{"compound": "amorphous Al2O3 with 7.2 OH per nm², carrying the product of O-H* + RuCpEt(CO)2 → O-RuEt(CO)2* + CpH", "system": "reaction RuEt(CO)2* + H2 → RuH(CO)2* + C2H6, 1.11 nm² of surface per supercell", "method": "HSE06-D3(BJ)//r²SCAN+rVV10", "remark": "not checked against measurements; one patch of a glass that a learned potential made; the precursor's own reaction is doubtful; the slab has a lower form", "ΔE, separated reactants → adsorbed products [eV]": -0.70, "overall reaction energy, separated reactants to separated products [eV]": -0.66, "gaseous product desorption energy [eV]": 0.04}